With LDA, we obtain for wurtzite-structure GaN containing 4.17 at.% lithium and 4.17 at.% tantalum relative to total cations (stress-free, Ga₄₄Li₂Ta₂N₄₈ SQS supercell, one configuration) (remark: the same calculation in HSE06 missed its lab check) a calculated energy band gap (counting any defect levels) of 1.89 eV.
With HSE06 on r2SCAN+rVV10 geometries, we obtain for wurtzite-structure AlN containing 4.17 at.% calcium and 4.17 at.% tin relative to total cations (zero stress, single Al₄₄Ca₂Sn₂N₄₈ SQS, homogeneous polarization switching via the nonpolar h-BN-like phase) a calculated energy band gap (at the transition state) of 3.79 eV.